Calculated properties

Rh₃IrZn₂ (space group P4/mmm) | r2SCAN meta-GGA | interband contribution to ε2 at 0.5 eV: 134 | interband contribution to ε2 at 0.75 eV: 76 | interband contribution to ε2 at 1 eV: 61 | interband contribution to ε2 at 1.25 eV: 53 | interband contribution to ε2 at 1.5 eV: 39 | interband contribution to ε2 at 2 eV: 29
ZrTi₄Mn₅ (space group P4/mmm) | r2SCAN meta-GGA | interband contribution to ε2 at 0.5 eV: 68 | interband contribution to ε2 at 0.75 eV: 58 | interband contribution to ε2 at 1 eV: 41 | interband contribution to ε2 at 1.25 eV: 25 | interband contribution to ε2 at 1.5 eV: 18 | interband contribution to ε2 at 2 eV: 13
PuNi3-type YIr₃ | r2SCAN meta-GGA | interband contribution to ε2 at 3 eV: 19 | interband contribution to ε2 at 5 eV: 7.8
Rh₂ZrAl (space group I4/mmm) | r2SCAN meta-GGA | interband contribution to ε2 at 0.5 eV: 15 | interband contribution to ε2 at 0.75 eV: 14 | interband contribution to ε2 at 1 eV: 18 | interband contribution to ε2 at 1.25 eV: 18 | interband contribution to ε2 at 1.5 eV: 18 | interband contribution to ε2 at 2 eV: 20
ZrNi₄Cd (space group F4̄3m) | r2SCAN meta-GGA | interband contribution to ε2 at 0.5 eV: 122 | interband contribution to ε2 at 0.75 eV: 70 | interband contribution to ε2 at 1 eV: 44 | interband contribution to ε2 at 1.25 eV: 45 | interband contribution to ε2 at 1.5 eV: 36 | interband contribution to ε2 at 2 eV: 17
HfAu4In (space group C2/m) | r2SCAN meta-GGA | interband contribution to ε2 at 0.5 eV: 28 | interband contribution to ε2 at 0.75 eV: 42 | interband contribution to ε2 at 1 eV: 37 | interband contribution to ε2 at 1.25 eV: 34 | interband contribution to ε2 at 1.5 eV: 34 | interband contribution to ε2 at 2 eV: 29
Zn₃Ga₇ (space group C2/m) | r2SCAN meta-GGA | interband contribution to ε2 at 3 eV: 5.0 | interband contribution to ε2 at 5 eV: 1.0
ScHf₂ZrAs₄ (space group P2/m) | r2SCAN meta-GGA | interband contribution to ε2 at 3 eV: 10 | interband contribution to ε2 at 5 eV: 11
Sc₆Ge₂SbS₃ (space group C2/m) | r2SCAN meta-GGA | interband contribution to ε2 at 3 eV: 9.8 | interband contribution to ε2 at 5 eV: 7.4
HoRhSn (space group P6̄2m) | r2SCAN meta-GGA | interband contribution to ε2 at 0.5 eV: 39 | interband contribution to ε2 at 0.75 eV: 24 | interband contribution to ε2 at 1 eV: 17 | interband contribution to ε2 at 1.25 eV: 16 | interband contribution to ε2 at 1.5 eV: 18 | interband contribution to ε2 at 2 eV: 15
La₂Ru₃Ir (space group R3̄m) | r2SCAN meta-GGA | interband contribution to ε2 at 0.5 eV: 97 | interband contribution to ε2 at 0.75 eV: 75 | interband contribution to ε2 at 1 eV: 62 | interband contribution to ε2 at 1.25 eV: 74 | interband contribution to ε2 at 1.5 eV: 48 | interband contribution to ε2 at 2 eV: 29
BaRh₂In₂ (space group P4/nmm) | r2SCAN meta-GGA | interband contribution to ε2 at 3 eV: 7.6 | interband contribution to ε2 at 5 eV: 3.0
LaPd₂Si (space group Cmcm) | r2SCAN meta-GGA | interband contribution to ε2 at 3 eV: 9.5 | interband contribution to ε2 at 5 eV: 7.4
LaYCu (space group I4mm) | r2SCAN meta-GGA | interband contribution to ε2 at 0.5 eV: 64 | interband contribution to ε2 at 0.75 eV: 59 | interband contribution to ε2 at 1 eV: 46 | interband contribution to ε2 at 1.25 eV: 32 | interband contribution to ε2 at 1.5 eV: 29 | interband contribution to ε2 at 2 eV: 15
As (space group P3̄m1) | r²SCAN+rVV10 | interband contribution to ε2 at 3 eV: 11 | interband contribution to ε2 at 5 eV: 12
CaSnB (space group P6̄m2) | r2SCAN meta-GGA | interband contribution to ε2 at 0.5 eV: 0.00 | interband contribution to ε2 at 0.75 eV: 0.01 | interband contribution to ε2 at 1 eV: 1.4 | interband contribution to ε2 at 1.25 eV: 11 | interband contribution to ε2 at 1.5 eV: 6.8 | interband contribution to ε2 at 2 eV: 4.7
La2PtGa7 (space group P-4m2) | r2SCAN meta-GGA | interband contribution to ε2 at 0.5 eV: 75 | interband contribution to ε2 at 0.75 eV: 52 | interband contribution to ε2 at 1 eV: 46 | interband contribution to ε2 at 1.25 eV: 38 | interband contribution to ε2 at 1.5 eV: 33 | interband contribution to ε2 at 2 eV: 29
SrCa₂GeN (space group P4/mmm) | r2SCAN meta-GGA | interband contribution to ε2 at 0.5 eV: 12 | interband contribution to ε2 at 0.75 eV: 15 | interband contribution to ε2 at 1 eV: 10 | interband contribution to ε2 at 1.25 eV: 4.5 | interband contribution to ε2 at 1.5 eV: 2.9 | interband contribution to ε2 at 2 eV: 1.5
LaZn₂ (space group P6̄2m) | r2SCAN meta-GGA | interband contribution to ε2 at 3 eV: 9.5 | interband contribution to ε2 at 5 eV: 6.6
V₂PdC (space group R3̄m) | r2SCAN meta-GGA | interband contribution to ε2 at 0.5 eV: 47 | interband contribution to ε2 at 0.75 eV: 41 | interband contribution to ε2 at 1 eV: 57 | interband contribution to ε2 at 1.25 eV: 39 | interband contribution to ε2 at 1.5 eV: 27 | interband contribution to ε2 at 2 eV: 23
Tb2MgGe2 (space group P4/mbm) | r2SCAN meta-GGA | interband contribution to ε2 at 3 eV: 15 | interband contribution to ε2 at 5 eV: 9.5
SrPd₉Ge₃ (space group C2/m) | r2SCAN meta-GGA | interband contribution to ε2 at 0.5 eV: 79 | interband contribution to ε2 at 0.75 eV: 49 | interband contribution to ε2 at 1 eV: 39 | interband contribution to ε2 at 1.25 eV: 34 | interband contribution to ε2 at 1.5 eV: 26 | interband contribution to ε2 at 2 eV: 19
Ca₅YAu₆ (space group Immm) | r2SCAN meta-GGA | interband contribution to ε2 at 0.5 eV: 54 | interband contribution to ε2 at 0.75 eV: 15 | interband contribution to ε2 at 1 eV: 7.3 | interband contribution to ε2 at 1.25 eV: 5.0 | interband contribution to ε2 at 1.5 eV: 4.1 | interband contribution to ε2 at 2 eV: 3.1
Zr₆Rh₅Zn (space group Immm) | r2SCAN meta-GGA | interband contribution to ε2 at 0.5 eV: 150 | interband contribution to ε2 at 0.75 eV: 67 | interband contribution to ε2 at 1 eV: 45 | interband contribution to ε2 at 1.25 eV: 30 | interband contribution to ε2 at 1.5 eV: 22 | interband contribution to ε2 at 2 eV: 15
Y2Pt6Ge (space group C2/m) | r2SCAN meta-GGA | interband contribution to ε2 at 0.5 eV: 65 | interband contribution to ε2 at 0.75 eV: 39 | interband contribution to ε2 at 1 eV: 30 | interband contribution to ε2 at 1.25 eV: 31 | interband contribution to ε2 at 1.5 eV: 32 | interband contribution to ε2 at 2 eV: 22
Ba₂Pd₆SnB (space group R3̄m) | r2SCAN meta-GGA | interband contribution to ε2 at 3 eV: 8.4 | interband contribution to ε2 at 5 eV: 5.1
BaCu (space group R3̄m) | r²SCAN+rVV10 | interband contribution to ε2 at 3 eV: 6.0 | interband contribution to ε2 at 5 eV: 2.0
Mg3CuAg4 (space group I4/mmm) | r2SCAN meta-GGA | interband contribution to ε2 at 0.5 eV: 46 | interband contribution to ε2 at 0.75 eV: 17 | interband contribution to ε2 at 1 eV: 6.3 | interband contribution to ε2 at 1.25 eV: 3.4 | interband contribution to ε2 at 1.5 eV: 2.3 | interband contribution to ε2 at 2 eV: 3.9
Ta3NiAl2N (space group Fd-3m) | r2SCAN meta-GGA | interband contribution to ε2 at 3 eV: 15 | interband contribution to ε2 at 5 eV: 9.6
La₃RuIn (space group P2₁/m) | r2SCAN meta-GGA | interband contribution to ε2 at 0.5 eV: 54 | interband contribution to ε2 at 0.75 eV: 44 | interband contribution to ε2 at 1 eV: 34 | interband contribution to ε2 at 1.25 eV: 28 | interband contribution to ε2 at 1.5 eV: 25 | interband contribution to ε2 at 2 eV: 23
Hf₂Nb₂Pd (space group I4/mmm) | r2SCAN meta-GGA | interband contribution to ε2 at 3 eV: 15 | interband contribution to ε2 at 5 eV: 13
La₂AgGa₂ (space group C2/m) | r2SCAN meta-GGA | interband contribution to ε2 at 0.5 eV: 55 | interband contribution to ε2 at 0.75 eV: 43 | interband contribution to ε2 at 1 eV: 34 | interband contribution to ε2 at 1.25 eV: 27 | interband contribution to ε2 at 1.5 eV: 23 | interband contribution to ε2 at 2 eV: 19